{"formula": "Al1 Cu2 Se2", "sg": "I4/mmm, tetragonal", "xc": "DFT (PBEsol)", "volume [Å³ per atom]": 17.2}
{"formula": "Co1 Fe2", "sg": "R32, rhombohedral", "xc": "DFT (PBEsol)", "lattice constant a [Å]": 4.198, "lattice constant c [Å]": 11.56, "density [g/cm³]": 9.636, "mean distance to the nearest neighbour [Å]": 2.381, "shortest distance from Fe to its first shell of neighbours [Å]": 2.380, "longest distance from Fe to its first shell of neighbours [Å]": 2.426}